First-principles data

We ran rev-vdW-DF2 on CH3CCH3 on Al-terminated Ni2Al3(10-11) (remark: this method missed its lab check) and found that its E_form using CH4 gas and H2 gas as references is 1.60 eV.
When a single Sn adatom at a close-packed step of Pt(100) is calculated with transition-state theory on RPBE with r²SCAN+rVV10's prefactor (remark: the same calculation in r2SCAN+rVV10 missed its lab check on barriers), the terrace hopping rate per path at 25 °C is 3.2 s⁻¹, the terrace hopping rate per path at 100 °C is 800 s⁻¹, the terrace hopping rate per path at 250 °C is 420000 s⁻¹ and the terrace hopping rate per path at 400 °C is 1.4e+07 s⁻¹.